clean Mo(110) surface, surface Mo atom (bonded to 10 Mo, and to Cl of the adsorbate; level with the adsorbate-free surface's top heavy atom; one of 5 alike) beside reacted SiH2Cl2 (split into SiH2 (on Mo) and 2 × Cl (on Mo)), coverage 0.89 per nm²
functional: r2SCAN+rVV10
remark: other products may be lower
Mo-Mo bond length (min): 2.66 Å
longest Mo-Mo bond distance: 3.15 Å
bond length between surface Mo and adsorbate Cl: 2.54 Å